Calculated properties

| Compound | Case | Theory | Remark | Result |
|---|---|---|---|---|
| monolayer-H-terminated 4H-SiC(000-1), one H per surface C atom, after adsorbing 4.1 H per nm² | 0.98 nm² cell | RPBE//r2SCAN+rVV10 | a rebuilt layer, which a real surface needn't reach; on the hexagonally stacked one of this polytype's two terraces; r2SCAN+rVV10 missed its lab check on level shifts | vacuum level shift relative to the unmodified surface, referenced to the electrostatic potential deep in the slab 0.44 eV |
| gaseous GeCl4(NH3) | name: amminetetrachlorogermanium | binary-encounter-Bethe (BEB) theory on G0W0 levels//ωB97X-D3(BJ) | not checked against measurements | electron-impact total ionization cross section (TICS) at 100 eV 19.2 Å²; electron-impact total ionization cross section (TICS) at 200 eV 14.7 Å²; electron-impact total ionization cross section (TICS) at 500 eV 8.41 Å²; electron-impact total ionization cross section (TICS) at 1000 eV 5.03 Å² |